PET-OMat-S (machine-learned potential) run on trigonal CaCd2ZnO4 (space group P3m1) finished: bulk elastic modulus = 91 GPa